DFT results

a free-standing (112) film of 8 cation layers cut from tetragonal (P42/nmc) HfO2, indexed on a 3.6 × 3.6 × 5.2 Å cell, with 1 HF taken up on each face per 36 Å² cell; r²SCAN+rVV10 (remark: not checked against measurements; it may have no barrier to the lower form; only metastable); ΔE above the lowest-energy configuration found for the same film 59 meV per cation
amorphous mixed oxide of indium, gallium and zinc in the atomic proportions 1:1:4, Zn atom (bonded to 3 O; to 4 O without the defect; 3.82 Å from the defect) at interstitial H (charge -1; as a hydroxyl; nearest metals Zn at 2.5 Å, Zn at 2.5 Å, In at 2.7 Å, Zn at 2.7 Å and Zn at 2.8 Å); r2SCAN (remark: not checked against measurements; a learned potential made the glass; metals trap two of the electrons, and in HSE06 such forms are almost never as stable as charge +1; includes a lasting rearrangement of the glass; without the cell's charged background, about 0.2 eV higher per unit of positive charge; with the core hole its sign may differ); initial-state zinc 1s core-electron binding energy minus its mean value in the film without defects 0.25 eV; initial-state Zn 1s core-level binding energy shift relative to the same atom in the defect-free structure 0.45 eV
otherwise H-covered Ge(110), band of the rock of BH2 bonded to two Ge (mixed with the twist of BH2 bonded to two Ge; one mode per cell) at the reacting site after the step B2H6(g) → BH3* + BH3(g) (at two bonded surface atoms (bare Ge and bare Ge)), 1.4 nm² cell; PBEsol (remark: not checked against measurements; the product may have lower forms); out-of-plane IR intensity per cell 0.1 km/mol
zinc blende InP (F-43m), Cd replacing In (Cd_In), ground-state configuration in each charge state; HSE06; principal value of the isotropic elastic dipole tensor, P, for q = -1 and E_F = E_VBM (positive = expansive) -0.1 eV